First-principles data

When the (100) KBaTaReO6 surface in F-43m is calculated with r2SCAN, the γ_surf is 1.30 J m⁻².

We ran r2SCAN on the (-121) surface of Al2Ge2O7 in P-1 and found that its γ_surf is 1.39 J m⁻².

When the (100) surface of BeH(BH4) in I-4 is calculated with r2SCAN, the γ_surf is 0.07 J m⁻².

We ran r2SCAN on the (010) Mn2WN3 surface in Cm (remark: perhaps lowered by a distortion) and found that its γ_surf is 1.16 J m⁻².

We ran r2SCAN on the (101) CsAgI2 surface in I4/mcm and found that its γ_surf is 0.10 J m⁻².

We ran r2SCAN on the (221) Cu3Au-type ZrPt3 surface and found that its γ_surf is 2.15 J m⁻².

When the (001) MnIrAl surface in P4/mmm is calculated with r2SCAN, the γ_surf is 1.84 J m⁻².

When the (100) cubic CaTiO3 surface is calculated with r2SCAN (remark: perhaps lowered by a distortion), the γ_surf is 1.19 J m⁻².

When the (10-13) surface of V5Os3B12 in P-6m2 is calculated with r2SCAN, the γ_surf is 3.09 J m⁻².

When the (212) surface of Li5GaS4 in P-42m is calculated with r2SCAN, the γ_surf is 0.34 J m⁻².

We ran r2SCAN on the (100) LiFe4N4 surface in P-4 and found that its γ_surf is 0.72 J m⁻².

We ran r2SCAN+rVV10 on the (211) Cu3Ga5P2Se6 surface in I-43m (remark: may be polar) and found that its γ_surf is 0.92 J m⁻².

We ran r2SCAN on the (10-14) surface of MnCo2Ga5 in R-3m and found that its γ_surf is 1.20 J m⁻².

We ran r2SCAN on the (0001) surface of ThCo3 in R-3m and found that its γ_surf is 1.25 J m⁻².

We ran PBEsol on the (0001) Ti2Fe2GaC3 surface in P6_3/mmc (no spin) and found that its γ_surf is 2.17 J m⁻².

We ran r2SCAN+rVV10 on the (103) HgZnS2 surface in I-42d and found that its γ_surf is 0.63 J m⁻².

We ran r2SCAN on the (001) TaMnAl surface in Cmcm and found that its γ_surf is 2.27 J m⁻².

We ran r2SCAN on the (101) Sc3Fe2RuGa9 surface in P4/mmm and found that its γ_surf is 1.33 J m⁻².

We ran r2SCAN+U on the (111) Mg2FeO2(BO3) ludwigite surface and found that its γ_surf is 1.35 J m⁻².

We ran r2SCAN+U on the (001) La2CuAlO6 surface in P2_1/c and found that its γ_surf is 1.42 J m⁻².

When the (101) FeCo4SiB2 surface in I4/mcm is calculated with r2SCAN, the γ_surf is 2.42 J m⁻².

We ran r2SCAN+rVV10 on the (130) CsNdHgTe3 surface in Cmcm and found that its γ_surf is 0.35 J m⁻².

When the (110) surface of chalcopyrite CuAlS2 in I-42d is calculated with r2SCAN, the γ_surf is 0.64 J m⁻².

We ran r2SCAN on the (211) surface of Co3Pt in Pm-3m and found that its γ_surf is 2.34 J m⁻².

We ran r2SCAN on the (150) HfFe surface in Cmcm and found that its γ_surf is 1.99 J m⁻².

When the (10-3) InAl4N5 surface in P2_1 is calculated with r2SCAN, the γ_surf is 2.15 J m⁻².

We ran r2SCAN on the (010) RbK5Si6B18 surface in Cm and found that its γ_surf is 1.72 J m⁻².

When the (010) BiGaO3 surface in Cm is calculated with r2SCAN (remark: perhaps lowered by a distortion), the γ_surf is 0.78 J m⁻².

We ran r2SCAN on the (001) LaMnCoSi2 surface in P4/nmm and found that its γ_surf is 1.51 J m⁻².

We ran r2SCAN on the (110) surface of V6InGa in Pm-3 and found that its γ_surf is 2.21 J m⁻².

We ran PBEsol on the (112) surface of SmMoRuSi2 in I-4m2 and found that its γ_surf is 1.76 J m⁻².

We ran r2SCAN on the (210) AlPO4 surface in P-43m (remark: may be polar) and found that its γ_surf is 1.99 J m⁻².